{"compound": "antipolar o-phase of Hf0.5Zr0.5O2 with space group P 2_1/b 2_1/c 2_1/a (Pbca)", "system": "clamped to the polar phase's (111) plane at +1% biaxial strain, in its own lowest orientation, one quasi-random Hf16Zr16O64 cell", "method": "DFT-PBEsol", "remark": "not checked against measurements", "energy relative to the polar Pca21 film [meV per formula unit]": -9.4}
{"compound": "t-phase HfO2 (space group P42/nmc)", "system": "clamped to the polar phase's (101) plane at +2% biaxial strain, in its own lowest orientation", "method": "DFT (r2SCAN)", "remark": "the same calculation in r2SCAN+rVV10 missed its lab check; the tetragonal cell is distorted, and is tetragonal only on average", "energy relative to the polar Pca21 film [meV per formula unit]": 55.3}
{"compound": "tetragonal (P42/nmc) ZrO2 with Al on 6.25% of the cation sites and compensating vacancies on 1.56% of the O sites", "system": "clamped to the polar phase's (001) plane at +1% biaxial strain, in its own lowest orientation, one quasi-random Zr30Al2O63 cell", "method": "HSE06 on r²SCAN+rVV10 geometries", "remark": "the same calculation in r2SCAN+rVV10 missed its lab check; the tetragonal cell is distorted, and is tetragonal only on average", "energy relative to the polar Pca21 film [meV per formula unit]": -1.6}
{"compound": "vacancy-compensated Mg-doped HfO2 (monoclinic, P21/c) with 3.12% Mg on cation sites and 1.56% vacancies on O sites", "system": "clamped to the polar phase's (111) plane at -3% biaxial strain, in its own lowest orientation, one quasi-random Hf31MgO63 cell", "method": "DFT (r2SCAN)", "remark": "not checked against measurements; the monoclinic phase is strongly distorted", "energy relative to the polar Pca21 film [meV per formula unit]": -27.6}
{"compound": "vacancy-compensated Ba-doped ZrO2 (monoclinic, P21/c) with 3.12% Ba on cation sites and 1.56% vacancies on O sites", "system": "clamped to the polar phase's (001) plane at -3% biaxial strain, in its own lowest orientation, one quasi-random Zr31BaO63 cell", "method": "DFT (r2SCAN)", "remark": "not checked against measurements", "energy relative to the polar Pca21 film [meV per formula unit]": -26.9}
{"compound": "La-doped, O-deficient tetragonal Hf0.5Zr0.5O2 (P42/nmc) with La on 6.25% of cation sites and compensating vacancies on 1.56% of O sites", "system": "clamped to the polar phase's (001) plane at -1% biaxial strain, in its own lowest orientation, one quasi-random Hf15Zr15La2O63 cell", "method": "DFT-PBEsol", "remark": "the same calculation in r2SCAN+rVV10 missed its lab check", "energy relative to the polar Pca21 film [meV per formula unit]": 19.4}
{"compound": "P21/c monoclinic phase of Hf0.5Zr0.5O2 with Ce dopants occupying 6.25% of cation sites", "system": "clamped to the polar phase's (001) plane at -3% biaxial strain, in its own lowest orientation, one quasi-random Hf15Zr15Ce2O64 cell", "method": "r²SCAN+rVV10", "remark": "not checked against measurements", "energy relative to the polar Pca21 film [meV per formula unit]": -14.6}
{"compound": "Mg-doped antipolar orthorhombic Pbca Hf0.5Zr0.5O2 with 3.12% Mg on the cation sites and 1.56% charge-compensating O vacancies on the O sites", "system": "clamped to the polar phase's (111) plane at -3% biaxial strain, in its own lowest orientation, one quasi-random Zr16Hf15MgO63 cell", "method": "DFT (LDA)", "remark": "not checked against measurements", "energy relative to the polar Pca21 film [meV per formula unit]": -22.1}